Calculated properties

We ran r2SCAN meta-GGA on platinum on the titanium site (12-fold site) in titanium selenide (Ti5Se4) (I4/m) (sublattice concentration 1/15) and found that its DOS within ~0.4 eV of E_F is 0.734 states/eV per atom. We ran HSE06 hybrid DFT on a slab model of the (11-20) surface of strontium indium tin oxide (SrIn2SnO6) (film thickness ~11 Å, plane indexed on the ordered lattice, Se replacing the outermost O atoms) and found that its theoretical E_g (direct) is 2.596 eV. We ran DFT-LDA on Ca substituting for Ag in LaAgOSe (P4/nmm) (1 in 8) and found that its theoretical widest gap in the density of states around E_F is 1.162 eV and its theoretical occupied-unoccupied gap is 0.000 eV. When Ru3CuAl6 intermetallic (Amm2) is calculated with DFT (PBEsol), the Debye characteristic temperature from elastic data is 502.3 K.